* gaseous 1-ethylcyclopentadiene (EtCpH), C atom (bonded to 2 H and 2 C; C-C 1.50 Å), molecule in isolation: r2SCAN+rVV10 bond distance R(C–H) 1.10 Å
* CH₃-terminated amorphous SiO₂ (4.1 Si-CH₃ nm⁻²), surface C atom (bonded to 3 H, and to C of the adsorbate; 1.4 Å above the adsorbate-free surface's top heavy atom) beside reacted acetone (turned into C4H9O (with CH3 from the slab, on Si)), at a coverage of 0.69/nm²: r2SCAN+rVV10 (remark: one small patch, and a learned potential made the glass; other products may be lower) bond distance R(C–H) 1.09 Å, length of the C–C bond to the adsorbate 1.52 Å
* clean RuAl(110) slab, C atom (bonded to H, C and N, and to Ru of the surface) of intact adsorbed pyridine, at a coverage of 1.00/nm²: r2SCAN+rVV10 bond distance R(C–H) 1.09 Å, d_C-C 1.43 Å, bond distance R(C–N) 1.44 Å, adsorbate–surface C–Ru bond length 2.28 Å, vertical offset Δz from the highest non-H atom of the pre-adsorption surface 1.9 Å
* adsorbate-free Si(100) with buckled Si-Si dimers in a p(2×2) arrangement, C atom (in C4H10N; bonded to 3 H and C; one of 2 alike) of reacted SiH3(NEt2) (split into SiH3 (on Si) and C4H10N (on Si)), at a coverage of 0.85/nm²: r2SCAN+rVV10 (remark: other products may be lower) bond distance R(C–H) 1.09 Å, d_C-C 1.52 Å, vertical offset Δz from the highest non-H atom of the pre-adsorption surface 2.7 Å
* zinc-blende GaAs (F4̄3m), complex of a H interstitial and C incorporated on the As sublattice, C3v-symmetric defect, net charge 0: HSE06 at r2SCAN's lattice bond length r(C–H) at the defect centre (64-site cell, one-point Brillouin-zone sampling) 1.106 Å
* bare α-Al2O3(0001), C atom (bonded to H and 2 C, and to Al of the surface; one of 2 alike) of intact adsorbed MgCp2, coverage 0.73 per nm²: r2SCAN+rVV10 (remark: partly dissociated, with a bond stretched by over 18%) bond distance R(C–H) 1.09 Å, min. C-C bond distance 1.43 Å, d_max(C–C) 1.45 Å, adsorbate–surface C–Al bond length 2.11 Å, vertical offset Δz from the highest non-H atom of the pre-adsorption surface 2.6 Å
* pristine surface of amorphous InGaZnO₄, C atom (bonded to 3 H and Si; one of 3 alike) of intact adsorbed SiMe3(NMe2), at a coverage of 0.86/nm²: r2SCAN+rVV10 (remark: one small patch, and a learned potential made the glass) bond distance R(C–H) 1.09 Å, bond distance R(C–Si) 1.86 Å, vertical offset Δz from the highest non-H atom of the pre-adsorption surface 1.1 Å
* bare Mo(110), C atom (in C12H11Mo; bonded to H, 2 C and Mo, and to Mo of the surface; C-C 1.43 to 1.47 Å, C-Mo 2.47 Å, C-surface Mo 2.70 Å) of reacted Mo(C6H6)2 (split into C12H11Mo (on Mo) and H (on Mo)), coverage 0.89 per nm²: r2SCAN+rVV10 (remark: other products may be lower) bond distance R(C–H) 1.09 Å, vertical offset Δz from the highest non-H atom of the pre-adsorption surface 2.7 Å
* adsorbate-free Ru(0001), C atom (bonded to H, 2 C and Ru, and to Ru of the surface; one of 2 alike) of intact adsorbed (benzene)(1,3-cyclohexadiene)ruthenium, at a coverage of 0.99/nm²: r2SCAN+rVV10 (remark: partly dissociated, with a bond stretched by over 18%; at best metastable, as a reacted form is lower) bond distance R(C–H) 1.09 Å, min. C-C bond distance 1.45 Å, d_max(C–C) 1.46 Å, bond distance R(C–Ru) 2.53 Å, adsorbate–surface C–Ru bond length 2.34 Å, vertical offset Δz from the highest non-H atom of the pre-adsorption surface 2.4 Å
* clean m-HfO₂(001), C atom (in C2H5O; bonded to 2 H, O and C) of reacted EtOH (split into C2H5O (on Hf) and H (on O)), at a coverage of 0.95/nm²: r2SCAN+rVV10 (remark: the surface is metastable, as it has a lower form; other products may be lower) bond distance R(C–H) 1.09 Å, bond distance R(C–O) 1.44 Å, d_C-C 1.51 Å, vertical offset Δz from the highest non-H atom of the pre-adsorption surface 1.5 Å
* clean NiAl(110) slab, C atom (bonded to H and 2 O, and to Ni of the surface) of intact adsorbed HCOOH, at a coverage of 1.08/nm²: r2SCAN+rVV10 bond distance R(C–H) 1.09 Å, minimum C–O bond length 1.35 Å, largest bonded C–O distance 1.57 Å, adsorbate–surface C–Ni bond length 1.96 Å, vertical offset Δz from the highest non-H atom of the pre-adsorption surface 1.7 Å
* gaseous bis(1-dimethylamino-2-methyl-2-propoxo)germanium (Ge(dmamp)2), C atom (bonded to 3 H and C; the higher in binding energy of 2 such; one of 2 alike), molecule in isolation: r2SCAN+rVV10 bond distance R(C–H) 1.09 Å, d_C-C 1.53 Å
* adsorbate-free Cu(111), C atom (bonded to H, 2 C and Hf; one of 5 alike) of intact adsorbed HfCp(NMe2)3, at a coverage of 0.67/nm²: r2SCAN+rVV10 bond distance R(C–H) 1.08 Å, min. C-C bond distance 1.41 Å, d_max(C–C) 1.42 Å, bond distance R(C–Hf) 2.55 Å, vertical offset Δz from the highest non-H atom of the pre-adsorption surface 5.3 Å
* gaseous methoxytrimethylsilane (SiMe3(OMe)), C atom (bonded to 3 H and Si; one of 3 alike), isolated molecule: r2SCAN+rVV10 bond distance R(C–H) 1.09 Å, bond distance R(C–Si) 1.87 Å
* clean TiN(100) slab, C atom (bonded to 2 H and 2 C) of intact adsorbed EtCOOH, at a coverage of 0.86/nm²: r2SCAN+rVV10 (remark: at best metastable, as a reacted form is lower) bond distance R(C–H) 1.09 Å, min. C-C bond distance 1.50 Å, d_max(C–C) 1.52 Å, vertical offset Δz from the highest non-H atom of the pre-adsorption surface 4.4 Å
* gaseous tetramethoxohafnium (Hf(OMe)4), C atom (bonded to 3 H and O; one of 4 alike), molecule in isolation: r2SCAN+rVV10 bond distance R(C–H) 1.09 Å, bond distance R(C–O) 1.39 Å